InP, Cd-C pair (Cd_In–C_P), charge -1, C3v symmetry, local vibrational mode: the highest of 2, 2-fold degenerate by r2SCAN (remark: a nearby empty level may soften the modes too much; may depend on the cell's size and k-points) => isotope shift of the harmonic wavenumber (¹³C in place of ¹²C at the defect's C) -19.8 cm-1
Ga2O3 in the amorphous phase, O atom (bonded to 3 Ga; 3.38 Å from the defect) at an O vacancy with one H 3.0 Å away (charge -1; as H on metal; the missing O was bonded to 3 Ga; the metals nearest to the vacant site are Ga at 1.5 Å, Ga at 1.8 Å, Ga at 2.3 Å, Ga at 3.2 Å and Ga at 3.5 Å) by r2SCAN (remark: not checked against measurements; a learned potential made the glass; metals trap two of the electrons; without the cell's charged background, about 0.2 eV higher per unit of positive charge; with the core hole its sign may differ) => initial-state O 1s binding-energy shift (relative to its element's mean in the defect-free film) 0.12 eV, initial-state O 1s binding-energy shift (relative to the same atom without the defect) -0.27 eV
α-TeO2 (P41212), Ag on Te's site by r2SCAN => distance from the Ag atom to its nearest neighbour, O (charge -3) 2.36 Å, displacement of the Ag atom from the lattice site (charge -3) 0.50 Å
pristine (010) facet of Pnma NiSi (smallest lattice constant b), surface Si atom (bonded to 4 Ni and Si, and to Si of the adsorbate; 0.2 Å above the adsorbate-free surface's top heavy atom) beside reacted SiMe3(NHSiMe3) (split into C3H9Si (on Si) and C3H10NSi (on Si)), surface concentration Γ = 0.44 nm⁻² by PBEsol ΔSCF on r2SCAN+rVV10 geometries (remark: its lab check passed, but had no case like this; the thin slab distorts; the surface is metastable, as it has a lower form; other products may be lower) => core-level Si 2p3/2 binding energy (from the Fermi level, calibrated to one measured line) 99.18 eV, core-level Si 2p3/2 binding-energy shift (relative to the substrate's own line) -0.59 eV
GaN, Zn-B pair (Zn_Ga–B_Ga), ground-state configuration in each charge state by r2SCAN (remark: not checked against measurements) => lowest principal value of the elastic dipole (positive if it expands the crystal) (charge 0) -11.8 eV, middle principal value of the elastic dipole (positive if it expands the crystal) (charge 0) -7.5 eV, highest principal value of the elastic dipole (positive if it expands the crystal) (charge 0) -0.4 eV
rearranged form of amorphous SiO2 with free OH, then modified (added HF: 5.5 per nm²), recoil ejection of SiF2(OH) from the surface, kick along the outward normal to the group SiF2(OH) as a whole, which has 1 Si-O bond to the surface and whose Si lies 1.40 Å below the highest atom, 1.45 nm² cell at 0 K, one trajectory after a recoil of 14.24 eV by r2SCAN molecular dynamics (remark: a learned potential made the glass) => force pulling the SiF2(OH) back (at 10.3 fs) 5.21 eV/Å, force pulling the SiF2(OH) back (at 19.3 fs) 5.62 eV/Å, force pulling the SiF2(OH) back (at 31.3 fs) 5.66 eV/Å, force pulling the SiF2(OH) back (at 44.8 fs) 5.10 eV/Å, force pulling the SiF2(OH) back (at 62.8 fs) 3.43 eV/Å, force pulling the SiF2(OH) back (at 91.3 fs) 1.44 eV/Å
Si (Fd-3m, no. 227), Si-site Nb impurity at the Frank partial bounding an extrinsic stacking fault, Burgers vector 1/3⟨111⟩, line along ⟨110⟩, fault plane (111), core structure: 5/7 ring, with every atom fourfold, one defect per 15.4 Å of line by r2SCAN (remark: this method missed its lab check) => binding energy to the dislocation (positive if they attract, charge 0) 2.17 eV
B on Si's site with added H near the interface of SiO2 on Si(001), 7.8 Å into the Si from interface 1 by TASK (remark: one site in one model; shallow levels aren't counted) => stable charge across the gap of Si 0.00 e
hydroxylated monoclinic (-111) HfO2 with surface densities of 2.3 × 10¹⁴ cm⁻² terminal OH, 2.3 × 10¹⁴ cm⁻² bridging OH and 2.3 × 10¹⁴ cm⁻² H2O, F atom (no bond to the surface; accepting an H bond from O) of reacted NF3 (split into FNO (with O from the slab, with no bond to the surface) and 2 × F (on Hf)), surface concentration Γ = 0.76 nm⁻² by PBEsol ΔSCF on r2SCAN+rVV10 geometries (remark: not checked against measurements; other products may be lower; less sure, as electrons probably drifted into a level that the hole pulls down; a charge-transfer final state, so the main line may lie higher) => core-level F 1s binding-energy shift (relative to F bonded to N in gaseous NF3) -6.07 eV
reaction Ru(dmbd)* → Ru(CH3C(CH)C(CH2)CH3)* + H* on Ru/Si-terminated CsCl-type RuSi(110) precovered with 14.4 Si per nm², 0.97 nm² cell, dmbd: 2,3-dimethylbutadiene by optB88-vdW//rev-vdW-DF2 (remark: the same calculation in rev-vdW-DF2 missed its lab check on clean surfaces' barriers; the surface itself rearranges; an adsorbed state may be short-lived; the barrier may be too high, as the path starts above the reactants' lowest state; the layer rearranges into a higher form than its reference, and a lower one may exist; the barrier may be too low, as DFT didn't follow the whole path) => reverse activation barrier from the separately adsorbed products 1.59 eV
amorphous In-Zn oxide (In:Zn = 1:5), O atom (bonded to 2 In and 1 Zn; 3.42 Å from the defect) at an O vacancy holding one H (charge -1; as H on metal; the missing O was bonded to 1 In and 3 Zn; nearest metals Zn at 1.9 Å, Zn at 2.0 Å, Zn at 2.1 Å, In at 2.6 Å and Zn at 3.1 Å) by HSE06 on r2SCAN geometries (remark: such values missed their lab check; a learned potential made the glass; metals trap two of the electrons, and in HSE06 such forms are almost never as stable as charge +1) => quadrupole coupling C_Q of ¹⁷O 5.61 MHz
cubic BAs (F-43m, no. 216), H-C pair (H_i–C_As), charge -1, C3v symmetry, atom: the defect's C, with 3 B and 1 H as neighbours by r2SCAN (remark: further local modes may be missing) => single-atom (Einstein) wavenumber (stiffest axis, with all other atoms held) 725 cm-1, single-atom (Einstein) wavenumber (middle axis, with all other atoms held) 725 cm-1, single-atom (Einstein) wavenumber (softest axis, with all other atoms held) 477 cm-1
bulk AlP (F-43m) in which 1.56% of the aluminum sites are occupied by silicon (impurity density 3.8×10²⁰ cm⁻³), non-SOC calculation, ordered array of neutral impurities, host at its undoped r2SCAN lattice constants by r2SCAN (remark: the same calculation in HSE06 missed its lab check) => calculated change in the band gap (undoped host with as many electrons in jellium) -0.005 eV, optical effective mass (undoped host with as many electrons in jellium) 0.386 m_e, unscreened plasma energy (undoped host with as many electrons in jellium) 1.16 eV
a shorted capacitor of wurtzite Al0.67Sc0.33N (0001) on Pt(111) and under Ti(0001), 8 cation planes thick, ordered alloy with zigzag chains of the rarer cation, fcc Pt and hcp Ti strained to fit the film, single domain, polarized toward the top interface, planes counted from the interface that the polarization points away from by r2SCAN+rVV10 (remark: not checked against measurements; an electrode reconstructed; an interface reacted) => mean cation Bader charge in cation plane 7 2.06 e, mean cation Bader charge in cation plane 8 0.02 e
the gas-phase protolysis SiCl2(OH)2 + H2O → SiCl(OH)3 + HCl by ωB97X-D3(BJ) => activation entropy at 298 K and 1 bar (from separated reactants, singlet path) -170.7 J/(mol K), zero-point contribution to the activation enthalpy (from separated reactants, singlet path) 13.0 kJ/mol
Cu2Al3 (P-3m1), free-standing 0.82 nm thick (11-20) film, 4 atomic layers by r2SCAN (remark: not checked against measurements) => excess energy over the bulk crystal (0 K) 0.242 eV/atom, excess energy per nominal surface area (0 K) 1.10 J/m²